When substitutional Co on the Al sublattice at an anti-phase boundary on (112) in nickel monoaluminide (Pm-3m, no. 221) (one half-crystal displaced by 1/2[11-1] relative to the other) is calculated with RPBE on r²SCAN geometries (remark: not checked against measurements), the E_seg at the site nearest the fault plane, negative for binding is -0.591 eV.